Computed values

| formula | space group | functional | ε_1 at 633 nm | optical dielectric constant (imaginary part, 633 nm) |
|---|---|---|---|---|
| YMg2 | Pnma | r2SCAN | -4.7 | 18 |
| rhombohedral Y4MgAuZn2 | R-3m, no. 166 | r2SCAN | 2.1 | 17 |
| tetragonal DyCu2Si2 | I4/mmm, no. 139 | r2SCAN | -0.38 | 20 |
| BaNi5Ge3 | Cmcm | r2SCAN | -5.9 | 16 |
| hexagonal Ni5P4 | P63mc, no. 186 | r2SCAN | 1.9 | 22 |
| ScTi2TaC4 | I4/mmm | r2SCAN | 5.9 | 16 |
| SnBiP | C2/m | r2SCAN+rVV10 | -15 | 23 |
| cubic Ta3W | Pm-3n, no. 223 | r2SCAN | 0.77 | 26 |
| tetragonal Pd2ZnAl4 | P4/mmm, no. 123 | r2SCAN | 0.94 | 16 |
| orthorhombic Sr4PtAg3 | Pmm2, no. 25 | r2SCAN | -4.7 | 11 |
| PdPt3Sb8 | R-3 | r2SCAN | 18 | 35 |
| monoclinic Ba2Pd6BiTe | C2/m, no. 12 | r2SCAN+rVV10 | 1.4 | 15 |